DFT results

r2SCAN+U gives monoclinic InTaVO₆ (#15) a mean Bader charge (In) of 2.07 e, a mean Bader charge (Ta) of 3.01 e, a mean Bader charge (V) of 2.22 e and a mean Bader charge (O) of -1.22 e. HSE06 predicts that monoclinic Rb₃Tb₂DyO₆ (#12) (remark: 4f levels left out) has a calculated least direct gap of 5.14 eV. r2SCAN gives Gd2YPt2CuIn3 (Amm2) a mean Bader charge (Gd) of 1.56 e, a mean Bader charge (Y) of 1.72 e, a mean Bader charge (Pt) of -1.79 e, a mean Bader charge (Cu) of -0.73 e and a mean Bader charge (In) of -0.18 e. r2SCAN predicts that rhombohedral MgZr(BO₃)₂ (#148) has a field gradient Vzz (Mg) of -0.43 ×10²¹ V/m², a field gradient's asymmetry (Mg) of 0.00, a quadrupole coupling size (Mg) of 2.07 MHz, a highest NQR line (Mg) of 0.620 MHz, a field gradient Vzz (Zr) of -5.83 ×10²¹ V/m² and a field gradient's asymmetry (Zr) of 0.00. r2SCAN predicts that tetragonal Nb₂Co₂InBi (#122) has a field gradient Vzz (Bi) of 5.71 ×10²¹ V/m², a field gradient's asymmetry (Bi) of 0.00, a quadrupole coupling size (Bi) of 58.3 MHz and a highest NQR line (Bi) of 9.71 MHz. r2SCAN gives orthorhombic La₂FeRuSi₄ (#38) a log moment slope with log volume of 1.56 and a hydrostatic bulk modulus of 109 GPa. r2SCAN + SOC gives orthorhombic CaPb₃S₄ (#65) a valence spin splitting of 0.00 meV, a valence spin splitting coefficient α of 0.00 eV Å, a conduction spin splitting of 0.00 meV and a conduction spin splitting coefficient α of 0.00 eV Å. r2SCAN+rVV10 predicts that trigonal Sn₂As₂Se₅ (#164) has a hole mass (in the ab plane) of 0.14 m_e and a hole mass (along c) of 0.95 m_e. r2SCAN predicts that the 99Ru Mössbauer spectrum of Mg4Ru (I4/m) has an isomer shift against Ru metal (Ru) of -0.51 mm/s, a quadrupole coupling (Ru) of -0.37 mm/s, a field gradient Vzz (Ru) of -4.76 ×10²¹ V/m² and a field gradient's asymmetry (Ru) of 0.00. r2SCAN predicts that Mg2Pd2In (Fdd2) has a mean Bader basin volume (Mg) of 6.3 Å³, a mean Bader basin volume (Pd) of 26.1 Å³ and a mean Bader basin volume (In) of 24.8 Å³. r2SCAN gives CsCl-type GdAg (#221) a formation energy of -0.27 eV per atom. r2SCAN+U predicts that Rb2BaPu3O12 (P-1) has a mean Bader basin volume (Rb) of 28.3 Å³, a mean Bader basin volume (Ba) of 23.3 Å³, a mean Bader basin volume (Pu) of 13.5 Å³ and a mean Bader basin volume (O) of 16.3 Å³. r2SCAN predicts that tetragonal Ba₃Cu (#123) has a formation energy of 0.05 eV per atom. r2SCAN+rVV10 gives trigonal CsRb₂Cl₃ (#164) an electron mass (in the ab plane) of 0.43 m_e and an electron mass (along c) of 0.44 m_e. r2SCAN+rVV10 gives trigonal GaNH₂ (#156) a mean electron effective mass of 0.31 electron masses. r2SCAN+U gives monoclinic Ag₂CuHgF₆ (#14) an electrons per atom (filled shells, Ag 4d) of 9.9, a band centre from the valence band top (filled shells, Ag 4d) of -0.72 eV, an electrons per atom (filled shells, Cu 3d) of 9.1, a band centre from the valence band top (filled shells, Cu 3d) of -3.44 eV, an electrons per atom (filled shells, Hg 5d) of 9.9 and a band centre from the valence band top (filled shells, Hg 5d) of -5.12 eV.